{"formula": "Si vacancy near the SiO₂ interface on both polar faces of 4H-SiC (model 3)", "case": "SiO₂/4H-SiC(0001) (Si face) interface 1, site in the 4H-SiC 3.2 Å from the interface, 4 C neighbours", "xc": "HSE", "remark": "one site in one model; a metastable level; the defect moves or rebonds away from this site; this method missed its lab check", "transition level above valence band of 4H-SiC (+1/-1) [eV]": 1.82}